DFT results

| formula | system | method | remark | ⁷¹Ga NMR quadrupolar coupling parameter C_Q [MHz] |
|---|---|---|---|---|
| low-density non-crystalline InGaZnO4 (mass density 5.24 g/cm³) | Ga atom (bonded to 4 O; 3.71 Å from the defect) at interstitial H (charge -1; as H on metal; nearest metals In at 1.7 Å, Ga at 2.7 Å, Zn at 3.0 Å, Zn at 3.3 Å and Ga at 3.5 Å) | LAK on r2SCAN geometries | such values missed their lab check; a learned potential made the glass; usually not the lowest form at this charge | -12.7 |